DFT results

| compound | symmetry | theory | result |
|---|---|---|---|
| orthorhombic ScTeCl | Pmmn | vdW-DF3-opt2 | formation energy -1.70 eV atom⁻¹ |
| tetragonal PtAl$_5$ | I4/mcm | r2SCAN meta-GGA | resistivity ρ at 300 K 18.7 μΩ·cm |
| cubic KHgSbSe$_3$ | P2$_1$3 | Pollmann-Büttner model on r²SCAN+rVV10, with the ions' screening | direct-exciton E$_B$ with ionic screening included 0.1689 eV; exciton radius for the direct transition with phonon screening 6.7 Å |
| orthorhombic LiCe$_2$HO$_3$ | Immm | r2SCAN meta-GGA | mean atomic volume 11.9 Å³/atom |
| cubic Ba$_2$Sr$_2$Ti$_3$GeO$_{12}$ | Pn$\bar{3}$m | r2SCAN meta-GGA | bulk modulus B 159 GPa |
| orthorhombic LiSc$_2$O$_3$ | Immm | r2SCAN meta-GGA | decomposition energy (negative if stable) 37 meV per atom; electronic DOS g(E$_F$) 0.26 per eV per atom |
| tetragonal NaZnPO$_4$ | I$\bar{4}$ | PBEsol, for one domain at 0 K | absolute c-axis piezoelectric strain coefficient d$_{33}$ 0.0 pC/N |
| trigonal Y$_4$SnCN$_2$ | P3m1 | DFT (PBE) | magnetization M 0.00 μB per atom |